CrS₂H (space group R3m) by r2SCAN+rVV10 -> electron band mass 1.06 mₑ
AlInTeO₆ (space group R3) by DFT-r2SCAN -> electron band mass 0.36 mₑ
Zn₃SeS₂ (space group Imm2) by DFT-r2SCAN -> electron band mass 0.18 mₑ
Nb₂ZnBa₃O₉ (space group P-3m1) by DFT-r2SCAN -> electron band mass 1.20 mₑ
V₂Sn₂BaO₈ (space group R-3m) by DFT-r2SCAN -> electron band mass 2.33 mₑ
calcium ferrite-type Sc₂SrO₄ by DFT-r2SCAN -> electron band mass 0.91 mₑ
Pb₂CaP₂ (space group P6₃/mmc) by r2SCAN+rVV10 -> electron band mass 0.28 mₑ
SbSCl (space group Pnma) by DFT-r2SCAN -> electron band mass 0.65 mₑ
ZnAlSbSe (space group Cc) by DFT-r2SCAN -> electron band mass 0.12 mₑ
2H-WS2 (space group P63/mmc) by DFT-r2SCAN -> electron band mass 0.55 mₑ
KTaO3 (space group Pm-3m) by r2SCAN+rVV10 -> electron band mass 0.45 mₑ [experimental value: electron mass 0.5 m_e (density-of-states, degenerate n-type, Schottky barrier tunnelling)]
Zn₂P₂S₆ (space group C2/m) by DFT-r2SCAN -> electron band mass 0.35 mₑ
MgSnGeO5 (space group C2/c) by DFT-r2SCAN -> electron band mass 0.33 mₑ
FeTlSe₂ (space group I-4m2) by DFT-r2SCAN -> electron band mass 1.82 mₑ
SrGeI4 (space group P21/m) by r2SCAN+rVV10 -> electron band mass 0.68 mₑ
ScLuK₂S₄ (space group R-3m) by DFT-r2SCAN -> electron band mass 1.02 mₑ
GaSeI (space group Pmn2₁) by DFT-r2SCAN -> electron band mass 0.29 mₑ
HgCu₂SiSe₄ (space group I-42m) by DFT-r2SCAN -> electron band mass 0.08 mₑ
ZnScGaO4 (space group R3m) by DFT-r2SCAN -> electron band mass 0.37 mₑ
Li2GeO3 (space group Cmc21) by DFT-r2SCAN -> electron band mass 0.54 mₑ
Mg₂AsI (space group R-3m) by r2SCAN+rVV10 -> electron band mass 0.47 mₑ
TaO₂I (space group Cmcm) by r2SCAN+D4 -> electron band mass 0.49 mₑ
AlInSi₂Te₆ (space group R3) by r2SCAN+rVV10 -> electron band mass 0.43 mₑ
OsSb2 (space group Pnnm) by r2SCAN+rVV10 -> electron band mass 0.66 mₑ